First-principles data

transition-state theory on r2SCAN+rVV10 run on α-cristobalite SiO2(101) with 4.9 single silanols per nm², reaction O-Cu(dmap)* + H2O → O-Cu(OH)* + Hdmap (co-reactant's ligand exchange; following O-H* + Cu(dmap)2 → O-Cu(dmap)* + Hdmap; the grafted Cu is bonded to one O and one OH of the surface; dmap = 1-dimethylamino-2-propoxo), 1.63 nm² cell (remark: this method missed its lab check on barriers; the products lie above the transition state; the reference surface relaxed to a lower form) finished: log k (base 10, s⁻¹) referenced to the adsorbed state, T = 300 °C = 5.1, log k (base 10, s⁻¹) referenced to the adsorbed state, T = 400 °C = 6.2
transition-state theory on r2SCAN+rVV10 run on β-Si3N4(0001) with 6.0 NH2 and 6.0 NH per nm², reaction N-H* + B(NMe2)3 → N-B(NMe2)2* + HNMe2 (first ligand exchange), 1.50 nm² cell (remark: this method missed its lab check on barriers) finished: decadic logarithm of the unimolecular rate constant (s⁻¹) for reaction of the adsorbed complex at 100 °C = -15.2, decadic logarithm of the unimolecular rate constant (s⁻¹) for reaction of the adsorbed complex at 200 °C = -9.5, decadic logarithm of the unimolecular rate constant (s⁻¹) for reaction of the adsorbed complex at 300 °C = -5.7, decadic logarithm of the unimolecular rate constant (s⁻¹) for reaction of the adsorbed complex at 400 °C = -3.0
transition-state theory on HSE06-D3(BJ)//r2SCAN+rVV10 run on otherwise clean Si(001)-2×1, strained by −3.0% in its plane, reaction SiH2Cl* → SiH2* + Cl* (decomposition of an adsorbed fragment; the group's Cl moves to a surface Si atom that is three or more bonds from its site, and its Si atom bonds to a surface Si atom that is two bonds from its site) at the two atoms of one dimer (Si-SiH2Cl and Si-Cl), 2.22 nm² cell (remark: r2SCAN+rVV10 missed its lab check on barriers; a state with two lone dangling bonds may have a lower, spin-polarized form; the reference surface relaxed to a lower form) finished: log10(k/s⁻¹) at 400 °C = 9.1, log10(k/s⁻¹) at 600 °C = 9.7, log10(k/s⁻¹) at 800 °C = 10.0, log10(k/s⁻¹) at 1000 °C = 10.3
transition-state theory on RPBE//r2SCAN+rVV10 run on amorphous Si₂N₂O with 1.7 × 10¹⁴ NH₂/cm², 3.4 × 10¹⁴ OH/cm² and 3.4 × 10¹⁴ NH/cm², etch step (*NH)2(*O)Si(OH) + HF(g) + NH3(g) → (*NH)(*O)SiF(OH) + *NH2 + NH3(g) (HF breaking the Si-N back bond, with NH3 as the proton's relay), reacting Si: initial d(Si-O) = 1.62, 1.66 Å, d(Si-N) = 1.70, 1.73 Å, 1.73 Å bond broken, 1.18 nm² supercell (remark: r2SCAN+rVV10 missed its lab check on barriers; a higher saddle may lie on the way; a proton is already shared or passed in the adsorbed state; its edge-sharing tetrahedra may be unusually reactive; one patch of a glass that a learned potential made; one site of one small amorphous model; the surface is metastable, as it has a lower form) finished: decadic logarithm of the barrier-crossing rate constant in s⁻¹ from the adsorbed state at 25 °C = -11.7, decadic logarithm of the barrier-crossing rate constant in s⁻¹ from the adsorbed state at 250 °C = -1.1, decadic logarithm of the barrier-crossing rate constant in s⁻¹ from the adsorbed state at 600 °C = 4.5
transition-state theory on rev-vdW-DF2//r2SCAN+rVV10 run on hydroxylated rutile SnO₂ (110) surface with terminal and bridging OH densities of 4.7 and 4.7 nm⁻² respectively, reaction O-In(NMe2)2* + H2O → O-In(NMe2)(OH)* + HNMe2 (co-reactant's ligand exchange; following O-H* + In(NMe2)3 → O-In(NMe2)2* + HNMe2; the grafted In is bonded to one O and one OH of the surface), 1.29 nm² supercell (remark: r2SCAN+rVV10 missed its lab check on barriers; sensitive to the slab's thickness; the products lie above the transition state; the starting fragment isn't quite the equation's) finished: log k (base 10, s⁻¹) referenced to the adsorbed state, T = 100 °C = 7.3, log k (base 10, s⁻¹) referenced to the adsorbed state, T = 200 °C = 8.5, log k (base 10, s⁻¹) referenced to the adsorbed state, T = 300 °C = 9.3, log k (base 10, s⁻¹) referenced to the adsorbed state, T = 400 °C = 9.9
transition-state theory on rev-vdW-DF2//r2SCAN+rVV10 run on α-AlF₃(011̄2) at the pentacoordinated surface site, ligand transfer F* + Zn(C2H5)2 → C2H5* + ZnF(C2H5), which hands C2H5 to a top Al atom (originally bonded to 5 F), 1.92 nm² supercell (remark: r2SCAN+rVV10 missed its lab check on barriers; a lower path may exist; the products lie above the transition state) finished: common logarithm of the elementary-step rate constant in s⁻¹ at 150 °C, referenced to the adsorbed state = 4.3, common logarithm of the elementary-step rate constant in s⁻¹ at 250 °C, referenced to the adsorbed state = 5.8, common logarithm of the elementary-step rate constant in s⁻¹ at 350 °C, referenced to the adsorbed state = 6.8
transition-state theory on ωB97M-V//r2SCAN+rVV10 run on hydroxylated hexagonal La₂O₃(0001) (10.0 OH nm⁻²), reaction O-H* + O-Zr(C5H5)(NMe2)2* → (O)2Zr(C5H5)(NMe2)* + HNMe2 (later ligand exchange; following O-H* + ZrCp(NMe2)3 → O-Zr(C5H5)(NMe2)2* + HNMe2; the grafted Zr is bonded to one O and one OH of the surface), 1.20 nm² supercell (remark: r2SCAN+rVV10 missed its lab check on barriers; may be largely strain; other bonds change too; the products lie above the transition state) finished: common logarithm of the rate constant in s⁻¹ for going from the path's initial state over the barrier at 100 °C = 9.7, common logarithm of the rate constant in s⁻¹ for going from the path's initial state over the barrier at 200 °C = 10.4, common logarithm of the rate constant in s⁻¹ for going from the path's initial state over the barrier at 300 °C = 10.8, common logarithm of the rate constant in s⁻¹ for going from the path's initial state over the barrier at 400 °C = 11.2
transition-state theory on rev-vdW-DF2//r2SCAN+rVV10 run on clean Ge(111)-(2×2) with adatoms, reaction GaCl3(g) → GaCl2* + Cl* (dissociative adsorption; GaCl2 goes to the Ge rest atom and Cl to the Ge adatom) at an adatom and the nearest rest atom (bare Ge and bare Ge), 1.66 nm² supercell (remark: r2SCAN+rVV10 missed its lab check on barriers) finished: log k (base 10, s⁻¹) referenced to the adsorbed state, T = 300 °C = 9.2, log k (base 10, s⁻¹) referenced to the adsorbed state, T = 400 °C = 9.6, log k (base 10, s⁻¹) referenced to the adsorbed state, T = 500 °C = 10.0